DFT results

the aqueous cleavage of the Si-O bond of Si(OH)2F-OSi(OH)3 (a cluster model of SiO2) by H3PO4, no further explicit waters, etchant at 1 mol/L, associative path
functional: LC-ωPBE-D3(BJ)/SMD//B3LYP-D4
remark: this method missed its lab check
relative Gibbs energy of the pre-reactive complex (25 °C, separated reactants as zero): 0.9 kJ mol⁻¹
Gibbs free energy of the first transition state (Si-O bond formation) relative to the separated reactants at 25 °C: 27.0 kJ mol⁻¹
Gibbs energy change from the separated reactants to the first intermediate (adduct) at 25 °C: 19.1 kJ mol⁻¹
ΔG of TS2 vs. separated reactants (H transfer, 25 °C): 56.9 kJ mol⁻¹
free energy of intermediate 2 (an adduct) with respect to the isolated reactants at 25 °C: 51.5 kJ mol⁻¹
free energy of the third transition state (Si-O bond breaking) with respect to the isolated reactants at 25 °C: 55.2 kJ mol⁻¹

SiH4_ads + Br_ads → SiH3_ads + HBr_ads on mixed Si/Ti-terminated C54-TiSi2(131) (a < b < c)
functional: RPBE//rev-vdW-DF2
remark: not checked against measurements
reaction energy relative to isolated adsorbed species, without coadsorbate interactions: 1.00 eV

trivalent silicon defect bonded to three oxygen atoms near the SiO2/Si(001) interface in model 4, 3.8 Å into the amorphous SiO2 from interface 1, total charge +1, reaction: Si-H + H on an anion → bare Si + H2
functional: r²SCAN + transition-state theory with a kT/h prefactor
remark: one path at one site in one model; the bonds that change differ from those named; the same calculation in HSE06 missed its lab check
log10 k_−1 (k_−1 in s⁻¹, reverse step, ZPE-corrected) at 125 °C: 2.5
log10 k_−1 (k_−1 in s⁻¹, reverse step, ZPE-corrected) at 400 °C: 7.0

non-crystalline In–Ga–Zn oxide with [In]:[Ga]:[Zn] = 1:3:6, Ga atom (neighbours O at 1.79, 1.90, 1.91 and 1.94 Å; nearest metal Ga at 2.81 Å; 2.4 Å from the defect) at an O vacancy (charge +2; the missing O was bonded to 1 Ga and 2 Zn; nearest metals Zn at 1.8 Å, Ga at 2.4 Å, Zn at 2.5 Å, Zn at 2.7 Å and Ga at 2.8 Å)
functional: HSE06 on r²SCAN geometries
remark: such values missed their lab check; a learned potential made the glass; includes a lasting rearrangement of the glass; the sign means little, as η is near 1
⁷¹Ga C_Q: 30.4 MHz
quadrupolar asymmetry: 0.99

HfZrO4 (HZO) (Pc), carbon replacing oxygen, on the O site with 2 Hf + 2 Zr neighbours at a mean 2.19 Å, net spin 1 μB at charge +5 and 0 μB at charge +4
functional: HSE06 + one-dimensional multiphonon theory
remark: it has rearranged away from the named sites; one charge is never the lowest (negative U); an unsure charge correction; a lower structure may be missing; from an extrapolated curve; other routes probably dominate; such values missed their lab check badly, and real capture can be far faster
σn (direct multiphonon, 300 K, q = +5): 1.4e-23 cm²
σn (direct multiphonon, 150 K, q = +5): 1.7e-24 cm²
σn (direct multiphonon, 450 K, q = +5): 2.1e-22 cm²
Cn (300 K, direct multiphonon capture, defect charge q = +5 before capture): 1.2e-16 cm³/s
thermal activation energy of σn near 300 K, electron capture at q = +5: 0.14 eV

ZnSnO3 in the amorphous state, reaction Zn-O + H2O → Zn-OH + H-O of one molecule with one Zn-O bond, at one 2.06 Å bond picked as typical, with the attacked Zn bonded to 5 O, and the leaving O to 2 Sn and 2 Zn at angles of 104°, 109° and 110° to the bond
functional: rev-vdW-DF2 on r²SCAN+rVV10 geometries
remark: not checked against measurements; a learned potential made the glass; other bonds change too; the search is unsure in glasses with a metal; the energy may include a settling of the glass
energy of the pre-reaction complex relative to the gas-phase molecule and the bare glass: 1.23 eV

HfN(110)/FE-Hf0.5Zr0.5O2(001) (Pca2_1)/HfN(110) junction at zero bias (short circuit), 8 cation planes thick, ordered alloy, rock-salt HfN strained to fit the film, abrupt single-domain model, polarization counted from cubic fluorite
functional: PBEsol on r²SCAN+rVV10 geometries
remark: the same calculation in HSE06 missed its lab check; the electrode is strained by up to 5.1%; a band edge may be pinned at the Fermi level; electrons in the film probably pin an interface's barrier
electron barrier height for polarization directed away from the interface: 0.75 eV
electron barrier Φe at the interface with positive bound polarization charge: 0.20 eV
hole Schottky barrier height with polarization pointing away from the interface: 3.26 eV
hole SBH at the interface on the head side of the polarization vector: 3.81 eV

H-Si(110) surface with each top Si atom singly terminated, etch step (*Si)(*SiH)2SiH + H2O2(g) → (*Si)(*SiH)SiH(OH) + *SiH(OH) (H2O2 breaking the Si-Si chain bond), 1.25 nm² cell
functional: HSE06-D3(BJ)//r²SCAN+rVV10
remark: its k-points omit Γ, so the gap may be too wide
calculated HOMO–LUMO gap of the thin slab before the step, including surface states: 2.51 eV
HOMO level of the slab before the etch step (E_vac = 0): -5.55 eV
pre-reaction lowest unoccupied energy level of the slab with respect to vacuum: -3.04 eV
calculated HOMO–LUMO gap of the thin slab after the step (including surface states, any gaseous product removed): 2.48 eV
position of the slab's highest occupied electronic level after the step and loss of any gaseous product (vacuum level set to zero): -5.53 eV
lowest unoccupied orbital energy ε_LUMO of the slab relative to E_vac (post-step, any volatile product removed): -3.05 eV

near-interface C_O plus H in an a-Al2O3/a-In3GaZn2O8 stack, 0.3 Å into the amorphous Al2O3 from interface 1
functional: HISS
remark: one site in one model; includes a wider rearrangement of the stack; an unsure charge correction; the passivant doesn't stay bonded at the defect; not checked against measurements
Eb(H) at EF = EV of a-In3GaZn2O8 (vs. free H atom, Eb > 0 means bound): 6.10 eV
E_bind of H (isolated-atom reference, positive = stable against loss of the atom), EF at mid-gap of amorphous In3GaZn2O8: 4.51 eV
Eb(H) at EF = EC of a-In3GaZn2O8 (vs. free H atom, Eb > 0 means bound): 3.67 eV

AlN (aluminum nitride), complex of beryllium replacing aluminum and beryllium replacing aluminum, charge -1, spin 1/2, about Cs symmetry, nucleus: Al with 4 N at 1.87 to 1.91 Å, 1.88 Å from the atom with the most spin, mean of 2 alike
functional: r²SCAN on HSE06 geometries
remark: the isotropic part lacks core polarization
²⁷Al isotropic hyperfine coupling constant: -30.5 MHz
axial part b of the aluminum-27 hyperfine interaction (A∥ = A_iso + 2b): 0.80 MHz

bixbyite indium oxide (Ia-3), complex of magnesium replacing indium and zinc replacing indium, charge -1, spin 1/2, on the In site with 6 O at a mean 2.18 Å and the In site with 6 O at a mean 2.19 Å, about C1 symmetry, nucleus: Zn with 5 O at 2.01 to 2.24 Å, part of the defect, 2.67 Å from the atom with the most spin
functional: PBEsol on HSE06 geometries
remark: this charge is never the stable one; the isotropic part lacks core polarization
isotropic hyperfine coupling constant of ⁶⁷Zn: -12.5 MHz
⁶⁷Zn dipolar hyperfine coupling T (A∥ = a_iso + 2T): 2.57 MHz

amorphous In-Ga-Zn oxide (In:Ga:Zn = 5:1:6), O atom (bonded to 1 In, 1 Ga and 2 Zn; 3.24 Å from the defect) at an O vacancy holding one H (charge -1; as H on metal; the missing O was bonded to 1 In, 1 Ga and 2 Zn; nearest metals Ga at 1.5 Å, Zn at 1.9 Å, In at 2.0 Å, Zn at 2.7 Å and Zn at 2.8 Å)
functional: HSE06 on r²SCAN geometries
remark: such values missed their lab check; a learned potential made the glass; it may ionize in a larger cell; metals trap two of the electrons, and in HSE06 such forms are almost never as stable as charge +1
nuclear quadrupole coupling constant C_Q of ¹⁷O: -3.51 MHz